First-principles data

Task: estimate the r²SCAN shifted to the HSE06 gap result for BaGeOF$_4$ in Pbcm.
Answer: zero-frequency electronic refractive index 1.58, optical permittivity ε$_{opt}$ 2.50, real part of the complex refractive index at 589 nm 1.59, Δn (long-wavelength limit) 0.011, birefringence at a wavelength of 589 nm 0.012 and V$_d$ 84

Task: estimate the r²SCAN shifted to the HSE06 gap + SOC result for PbHClF₂ in #11.
Answer: zero-frequency electronic refractive index 1.94, optical permittivity ε$_{opt}$ 3.77, real part of the complex refractive index at 589 nm 1.99, Δn (long-wavelength limit) 0.127, birefringence at a wavelength of 589 nm 0.146 and V$_d$ 25

Task: estimate the r²SCAN+rVV10 shifted to the HSE06 gap result for Hg$_5$CsCl$_{11}$ in C2/m.
Answer: zero-frequency electronic refractive index 1.90, optical permittivity ε$_{opt}$ 3.61, real part of the complex refractive index at 589 nm 1.94, Δn (long-wavelength limit) 0.242, birefringence at a wavelength of 589 nm 0.262 and V$_d$ 29

Task: estimate the r²SCAN shifted to the HSE06 gap result for Ga$_3$O$_3$N in P$\bar{6}$.
Answer: zero-frequency electronic refractive index 1.86, optical permittivity ε$_{opt}$ 3.46, real part of the complex refractive index at 589 nm 1.91, Δn (long-wavelength limit) 0.023, birefringence at a wavelength of 589 nm 0.026 and direct-transition absorption onset at α = 1 × 10⁴ cm⁻¹ 3.07 eV

Q: What does r²SCAN shifted to the HSE06 gap give for ThSrCs$_2$O$_4$ in P2/m?
A: The zero-frequency electronic refractive index is 1.86, the optical permittivity ε$_{opt}$ is 3.48, the real part of the complex refractive index at 589 nm is 1.90, the Δn (long-wavelength limit) is 0.053, the birefringence at a wavelength of 589 nm is 0.056 and the V$_d$ is 38.

Task: estimate the r²SCAN+U shifted to the HSE06 gap result for K$_2$Co(SeO$_4$)$_2$·2H$_2$O in P$\bar{1}$.
Answer: zero-frequency electronic refractive index 1.65, optical permittivity ε$_{opt}$ 2.72, real part of the complex refractive index at 589 nm 1.67, Δn (long-wavelength limit) 0.038, birefringence at a wavelength of 589 nm 0.041 and V$_d$ 49

Q: What does r²SCAN shifted to the HSE06 gap give for BaBe$_2$B$_2$O$_6$ in C2/c?
A: The zero-frequency electronic refractive index is 1.67, the optical permittivity ε$_{opt}$ is 2.79, the real part of the complex refractive index at 589 nm is 1.68, the Δn (long-wavelength limit) is 0.051, the birefringence at a wavelength of 589 nm is 0.053 and the V$_d$ is 77.

Task: estimate the r²SCAN shifted to the HSE06 gap result for BiLi$_5$O$_5$ in C2/m.
Answer: zero-frequency electronic refractive index 1.86, optical permittivity ε$_{opt}$ 3.46, real part of the complex refractive index at 589 nm 1.92, Δn (long-wavelength limit) 0.021, birefringence at a wavelength of 589 nm 0.024 and V$_d$ 20

Task: estimate the r²SCAN shifted to the HSE06 gap result for CuY$_4$O$_7$ in C2/m.
Answer: zero-frequency electronic refractive index 2.04, optical permittivity ε$_{opt}$ 4.15, real part of the complex refractive index at 589 nm 2.11, Δn (long-wavelength limit) 0.340, birefringence at a wavelength of 589 nm 0.462 and V$_d$ 16

Task: estimate the r²SCAN+U shifted to the HSE06 gap result for ordered Na$_{2.5}$Li$_{0.5}$CoCO$_7$P in P1.
Answer: zero-frequency electronic refractive index 1.60, optical permittivity ε$_{opt}$ 2.55, real part of the complex refractive index at 589 nm 1.61, Δn (long-wavelength limit) 0.074, birefringence at a wavelength of 589 nm 0.077 and V$_d$ 59

Task: estimate the r²SCAN+rVV10 shifted to the HSE06 gap result for C12H23N2P in Cmc21.
Answer: zero-frequency electronic refractive index 1.68, optical permittivity ε$_{opt}$ 2.82, real part of the complex refractive index at 589 nm 1.71, Δn (long-wavelength limit) 0.165, birefringence at a wavelength of 589 nm 0.201 and V$_d$ 27

Task: estimate the r²SCAN+rVV10 shifted to the HSE06 gap result for PdN$_2$F$_3$ in C2/m.
Answer: zero-frequency electronic refractive index 2.09, optical permittivity ε$_{opt}$ 4.35, real part of the complex refractive index at 589 nm 2.47, Δn (long-wavelength limit) 0.895, birefringence at a wavelength of 589 nm 1.656 and direct-transition absorption onset at α = 1 × 10⁴ cm⁻¹ 2.66 eV